Simulation summary

formula	space group	theory	remark	result
monoclinic La$_2$SbSe	#12	r²SCAN	-	average DOS within approximately ±0.4 eV of the Fermi level 0.455 states/eV per atom
tetragonal ordered SrMnSn$_{0.25}$Ge$_{0.75}$	#107	r²SCAN	not the ground state	average DOS within approximately ±0.4 eV of the Fermi level 0.407 states/eV per atom; spin polarization near the Fermi level -15.90 %; highest spin magnetic moment among all atomic sites 4.260 Bohr magnetons
CaYRh2	Cmmm	BEEF-vdW	-	average DOS within approximately ±0.4 eV of the Fermi level 0.432 states/eV per atom
orthorhombic ordered Ti$_2$BiSb$_{2.5}$As$_{0.5}$	#38	HSE	-	average DOS within approximately ±0.4 eV of the Fermi level 0.274 states/eV per atom